Calculated properties

Task: estimate the r2SCAN+U+rVV10 result for Br₈LiV₂ (C2/m, #12).
Answer: net moment 0.27 μB per atom

Task: estimate the r2SCAN meta-GGA result for Au₄Cu₇Ge (P-1, #2).
Answer: mean Bader basin volume (Cu) 11.5 Å³, mean Bader basin volume (Au) 19.3 Å³ and mean Bader basin volume (Ge) 15.2 Å³

Q: What does r2SCAN meta-GGA give for CaTi4Rh5 (P4/mmm)?
A: The volume is 15.9 Å³ per atom.

Q: What does r2SCAN meta-GGA give for Mo₃Sc₂Si₄ (P2₁/c, #14)?
A: The volume is 15.6 Å³ per atom.